Simulation summary

A Zn atom (bonded to 4 O and 1 H; to 4 O without the defect; 1.87 Å from the defect) at an O vacancy holding one H (charge -1; as H on metal; the missing O was bonded to 2 In and 1 Zn; nearest metals Zn at 1.9 Å, In at 2.1 Å, In at 2.2 Å, Zn at 2.6 Å and Zn at 2.9 Å) in amorphous indium-zinc oxide (1:3 In:Zn) was studied in HSE06 on r²SCAN geometries (remark: such values missed their lab check; a learned potential made the glass; it may ionize in a larger cell; metals trap two of the electrons, and in HSE06 such forms are almost never as stable as charge +1), where its zinc-67 quadrupolar coupling C_Q equals -18.5 MHz. A Zn atom (bonded to 4 O; 2.76 Å from the defect) at an O vacancy holding one H (charge +1; as H on metal; the missing O was bonded to 1 In and 3 Zn; nearest metals Zn at 1.7 Å, Zn at 2.0 Å, Zn at 2.3 Å, In at 2.8 Å and In at 3.1 Å) in amorphous In-Zn oxide (In:Zn = 1:2) was studied in LAK on r²SCAN geometries (remark: such values missed their lab check; a learned potential made the glass; includes a lasting rearrangement of the glass; the sign means little, as η is near 1), where its zinc-67 quadrupolar coupling C_Q equals -13.0 MHz.